ordered PbZr$_{0.5}$Ti$_{0.5}$O$_{3}$ (R3m), Pt incorporated on the Pb sublattice (PtPb), on the 3a site with 9 O neighbours at a mean 2.77 Å
functional: DFT (r2SCAN)
distance from the Pt atom to its nearest neighbour, O (charge +4): 1.94 Å
displacement of the Pt atom from the lattice site (charge +4): 1.60 Å
distance from the Pt atom to its nearest neighbour, O (charge +3): 1.94 Å
displacement of the Pt atom from the lattice site (charge +3): 1.68 Å
distance from the Pt atom to its nearest neighbour, O (charge +2): 2.02 Å
displacement of the Pt atom from the lattice site (charge +2): 1.90 Å

ordered Mg$_{0.5}$Zn$_{0.5}$O (Pmc2$_{1}$), Pt at an interstitial site (Pt$_{i}$), an ordered alloy
functional: DD-RSH-CAM
remark: this charge state isn't settled
distance from the Pt atom to its nearest neighbour, O (charge +4): 2.00 Å
distance from the Pt atom to its nearest neighbour, O (charge +2): 1.96 Å
distance from the Pt atom to its nearest neighbour, O (charge +1): 1.90 Å
distance from the Pt atom to its nearest neighbour, O (charge 0): 1.97 Å